DFT results

## Pd₁₄BiPbAs₄ (Cmmm)
MS-B86bl results
average volume per atom: 17 Å^3/atom

## Ga₃SiCP₃ (Pm)
MS-B86bl results
average volume per atom: 17 Å^3/atom